| Crystal | Symmetry | Theory | Vibrational Helmholtz energy A_vib at 50 K [meV atom⁻¹] | Vibrational Helmholtz energy A_vib at 100 K [meV atom⁻¹] | Vibrational Helmholtz energy A_vib at 200 K [meV atom⁻¹] | Vibrational Helmholtz energy A_vib at 298 K [meV atom⁻¹] | Vibrational Helmholtz energy A_vib at 600 K [meV atom⁻¹] | Vibrational Helmholtz energy A_vib at 1000 K [meV atom⁻¹] |
|---|---|---|---|---|---|---|---|---|
| BiCoRuO₆ (bismuth cobalt ruthenium oxide) | No. 149 | r2SCAN+U | 67 | 65 | 56 | 40 | -45 | -214 |
| GdFeO3-type YVO₃ | - | r2SCAN+U | 67 | 66 | 58 | 44 | -37 | -201 |
| SrCaTe2 | P4/mmm | r2SCAN+rVV10 | 19 | 13 | -15 | -54 | -219 | -497 |
| Mg2 Mo1 O7 Se1 | No. 4 | DFT-r2SCAN | 72 | 71 | 61 | 44 | -43 | -211 |
| Li₂BeCl₄ (lithium beryllium chloride) | No. 62 | DFT-r2SCAN | 43 | 41 | 26 | 1 | -115 | -326 |
| ditellurium pentoxide | No. 4 | DFT-r2SCAN | 71 | 70 | 61 | 45 | -39 | -205 |
| B2 Ba1 La1 O6 | No. 15 | DFT-r2SCAN | 79 | 76 | 63 | 42 | -55 | -236 |
| As1 Sb3 Sn2 Zn2 | No. 5 | r2SCAN+rVV10 | 24 | 18 | -7 | -43 | -198 | -463 |
| intermetallic BaPd | No. 63 | DFT-r2SCAN | 11 | 1 | -36 | -84 | -279 | -597 |
| Tb(OH)2Cl | P21/m | r2SCAN+rVV10 | 138 | 136 | 127 | 111 | 32 | -121 |
| Ba₂Ru₃O₈ (barium ruthenium oxide) | No. 12 | DFT-r2SCAN | 61 | 59 | 48 | 29 | -64 | -245 |
| Cl1 In1 O3 Se1 | No. 61 | r2SCAN+rVV10 | 58 | 55 | 42 | 20 | -84 | -278 |